Crystal  Case  Functional  Remark  EA [eV]
MoSeTe  two-dimensional crystal, bilayer, parallel stacking, Te above a hollow site  revPBE  doubtful  4.6